First-principles data

We ran MACE-MPA-0 (machine-learned potential) on rhombohedral ScGaO3 (R32) (R32 order with 75% unlike pairs) and found that its energy relative to the ordered R3c structure is 10.06 meV per atom.